Calculated properties

zinc-blende ZnS(110), with one H2S for each top Zn, a third of them split into SH and H, recoil ejection of Zn(SH) from the surface, single trajectory, recoil energy 10.83 eV, whole Zn(SH) group kicked along the outward surface normal, 3 Zn–S bonds to the surface, group's Zn atom 2.71 Å below the topmost atom, 1.22 nm² cell, 0 K; r2SCAN molecular dynamics; magnetic moment within the Zn(SH)'s atomic spheres (at 12.85 fs) 0.00 μB; magnetic moment within the Zn(SH)'s atomic spheres (at 22.99 fs) 0.00 μB; magnetic moment within the Zn(SH)'s atomic spheres (at 35.73 fs) 0.00 μB; magnetic moment within the Zn(SH)'s atomic spheres (at 48.92 fs) 0.00 μB; magnetic moment within the Zn(SH)'s atomic spheres (at 62.12 fs) 0.00 μB; magnetic moment within the Zn(SH)'s atomic spheres (at 77.52 fs) 0.00 μB